Calculated properties

1. SiO2/Si(001) (model 3), Si atom (bonded to 1 H at 1.48 Å, 1 O at 1.75 Å and 2 Si at 2.29 to 2.33 Å; bonded to the added H; 1.8 Å into the Si from the interface) at a regular Si-Si bond with added H (charge +1; 1.1 Å into the Si from the interface) in a stack: PBEsol ΔSCF on HSE06 geometries (remark: atoms' shifts narrowly missed their lab check; one small model of the interface; the named bond stays whole, and another breaks; the frozen core made Si's shifts 12% too large in test molecules) Si 2p core-level shift relative to the same atom in the defect-free structure 0.70 eV, contribution of initial-state effects to the silicon 2p XPS shift compared with the same atom without the defect 0.65 eV, final-state (screening) contribution to the Si 2p binding energy shift relative to the same atom in the defect-free structure 0.05 eV